Formula, Space group, Theory, ΔH_f [eV/atom]
monoclinic Na₃ScCr₂S₆, "C2/m, monoclinic", r²SCAN, -1.50
tetragonal Y₄PdIn₃, "P4/mmm, tetragonal", r²SCAN, -0.68
Ti17Al12, I-43m, r²SCAN, -0.37
tetragonal titanium diarsenide (TiAs₂), "I4/mcm, tetragonal", r²SCAN, -0.66